Computed values

La2MnGaO6 (P21/c) / DFT-PBE / formation energy: -2.6 eV per atom
Li2CoAlO4 (C2/m) / r2SCAN+U / formation energy: -2.4 eV per atom
CsPaS3 (P63/mmc) / DFT (r2SCAN) / formation energy: -1.8 eV per atom
MoSeS (molybdenum sulfide selenide) (P-3m1) / r2SCAN+D4 / formation energy: -0.9 eV per atom
PtBe (Pnma) / DFT (r2SCAN) / formation energy: -0.6 eV per atom
Sr7Fe2O10 (I4/mmm) / r2SCAN+U / formation energy: -2.7 eV per atom
RbBiO2 (R-3m) / r2SCAN+rVV10 / formation energy: -1.4 eV per atom
Ta5Ni2Ge3 (P21/m) / DFT (r2SCAN) / formation energy: -0.3 eV per atom
VP4 (vanadium tetraphosphide) (C2/c) / DFT (r2SCAN) / formation energy: -0.4 eV per atom
Gd3Sn2Si (Cmcm) / DFT (r2SCAN) / formation energy: -0.8 eV per atom
CaCdC (F-43m) / DFT (r2SCAN) / formation energy: 1.1 eV per atom
KAsO3 (potassium metaarsenate) (Pbcm) / DFT (r2SCAN) / formation energy: -1.7 eV per atom
KNbO2 (P63/mmc) / r2SCAN+rVV10 / formation energy: -2.4 eV per atom
9R-barium metasilicate / DFT-PBE / formation energy: -2.7 eV per atom; vs observed: BaSiO3 (P212121): formation enthalpy -1623.6 kJ/mol (298 K)
ordered HfI0.5Cl2.5 (Amm2) / DFT (r2SCAN) / formation energy: -1.8 eV per atom
CsMnCl4 (P4/mbm) / r2SCAN+U+rVV10 / formation energy: -1.6 eV per atom
Zr2Nb6C7 (Fm-3m) / DFT (r2SCAN) / formation energy: -0.7 eV per atom
Zr5Rh2In4 (Pbam) / DFT (r2SCAN) / formation energy: -0.6 eV per atom
Th3P4-type hafnium(IV) nitride / DFT (r2SCAN) / formation energy: -1.8 eV per atom
Rb5Sc3Mo2S10 (C2/m) / r2SCAN+rVV10 / formation energy: -1.6 eV per atom
SrNiO2 (Cmcm) / r2SCAN+U / formation energy: -2.0 eV per atom
KUTaO6 (Cmme) / DFT (r2SCAN) / formation energy: -3.0 eV per atom
Rb3BiS3 (P213) / HSEsol / formation energy: -1.0 eV per atom
HfSi2N4 (I-4) / DFT-PBE / formation energy: -1.0 eV per atom